{"formula": "Al6WNbNi4", "sg": "C2/m, monoclinic", "case": "same cell size and shape as Ti4NbWAl6", "xc": "r²SCAN", "computed band gap [eV]": 0.00}
{"formula": "VNa2KO4", "sg": "I-42m, tetragonal", "case": "P = 7.5 GPa", "xc": "HSE", "change in volume [%]": -12.65}